Computed values

HISS predicts that Ta2FeCu in P4/mmm has a calculated electronic band gap of 0.00 eV. vdW-DF-C09 predicts that PtSCl2 in P-1 (under biaxial strain of -1.2% in the (100) plane) (remark: doubtful: it relaxed to a cell whose proportions differ from the given one's by over 8%) has a calculated electronic band gap of 1.32 eV.